Calculated properties

- Cu4CrSe4 [I-42m]: DFT-r2SCAN unit-cell edge length a 5.578 Å, unit cell dimension c 11.24 Å
- Ti3Ni [Imm2]: BEEF-vdW DOS within ~0.4 eV of EF 1.214 states/eV per atom
- BaCuAs(110) slab [I4_1md], 6.2 Å film: r2SCAN+SOC (remark: doubtful: it includes the strain energy of another functional's geometry) surface energy per unit area 0.6 J/m2
- CaPtAs(110) slab [Pmc2_1], 3.9 Å film: DFT (LDA) electron affinity 2.6 eV
- CaIn2SnBi2 [Pmc2_1]: PET-MAD-S 1.6 (machine-learned potential) (remark: doubtful: it relaxed to a cell whose proportions differ from the given one's by over 8%) frequency of the lowest Γ-point optical mode (negative values denote imaginary frequencies) 25.08 cm⁻¹
- Rh2MoO6(001) slab [P4_2/mnm], 9.0 Å film: PBEsol+DMFT long-time d-shell moment in the paramagnet (maximum over sites) 0.040 μ_B, maximum equal-time d-shell moment 1.540 μ_B
- Ba4Ga [I4/m]: DFT-PBEsol atomic volume 47 Å³/atom
- Mg2Ir5GaB2 [P4/mbm], aluminum atom occupying a gallium lattice site (Al_Ga), 1 in 4: PET-MAD-S 1.6 (machine-learned potential) ΔE_sub -0.9 eV
- Hf3Zr2CN4 [R3m], neutral C-on-N antisite (site 2 of 4), 30-atom cell, from the pure elements: DFT-r2SCAN defect formation enthalpy ΔHf 1.4 eV
- In3GaTeSe3 [R3m], Sn substituting for Ga, 1 in 4: DFT (LDA) (remark: doubtful: the moment doesn't fit the electron count, so bands are partly filled on this k-mesh) net spin magnetic moment per cell 0.674 μ_B, maximum local spin moment 0.171 μ_B
- W3ReS7Se [P3m1], F substituting for S (site 7 of 7), 1 in 21: r2SCAN+D3(BJ) unit-cell edge length a 3.155 Å, unit cell dimension c 24.93 Å, average of the 3 shortest interatomic distances from the doping site 2.281 Å, atomic volume change ΔΩ/Ω0 -1.202 %
- VMo4Ge3(101) slab [I4/mcm], 10.9 Å film: DFT-HSE06 DOS within ~0.2 eV of EF 0.472 states/eV per atom
- K5AgO2Cl2 [Cmmm], neutral potassium-site vacancy (V_K) (14-fold site), 30-atom cell: DFT-HSE06 theoretical largest energy gap near the Fermi level 2.648 eV, net spin magnetic moment per cell 1 μ_B, maximum local spin moment 0.247 μ_B
- Pt5SSe5Te4 [P3m1], Sb substituting for Se (site 4 of 5), 1 in 15: DFT (LDA) DOS within ~0.4 eV of EF 0.364 states/eV per atom
- CuSiAsS [R3m]: DFT-PBEsol isotropic shear modulus μ (Hill approximation) 42.35 GPa, Hill-averaged Young's modulus 109.2 GPa, stiffness matrix element C11 152.8 GPa, stiffness matrix element C12 64.14 GPa, stiffness matrix element C13 44.38 GPa, stiffness matrix element C33 167.9 GPa
- V9Te2Se6 [P1]: DFT-HSE06 (remark: doubtful: it includes the strain energy of another functional's geometry) ΔE_mix vs. P1 V9Se8 and P1 V9Te8 29.66 meV per atom
- SrAl12 [C2/m], germanium atom occupying an aluminum lattice site (Ge_Al) (site 3 of 3), 1 in 24: DFT-HSE06 ΔE_sub 0.2 eV
- RbMgSb(100) slab [P4/nmm], 21.8 Å film: HSEsol+SOC electron affinity 2.3 eV
- FeZn(110) slab [P4/mmm], 8.9 Å film: DFT-HSE06 (remark: doubtful: it includes the strain energy of another functional's geometry) surface energy per unit area 1.5 J/m2
- SrYAu2Zn2 [C2/m]: DFT-r2SCAN incompressibility 65 GPa
- Ag2CO3 [P21/m], Ir substituting for Ag, 1 in 12: r2SCAN+rVV10 ΔE_sub 2.8 eV
- RbAu3Si [R3], germanium atom occupying a silicon lattice site (Ge_Si), 1 in 7: MS0 (remark: doubtful: it includes the strain energy of another functional's geometry) ΔE_sub -0.2 eV
- Ta3W2Mo(100) slab [P2/m], 5.6 Å film: DFT-PBEsol surface energy per unit area 3.5 J/m2
- Sr3Fe2GaO9 [P-3m1]: r2SCAN+rVV10 DOS within ~0.4 eV of EF 0.138 states/eV per atom, spin polarization P close to the Fermi level 62.40 %, maximum local spin moment 2.958 μ_B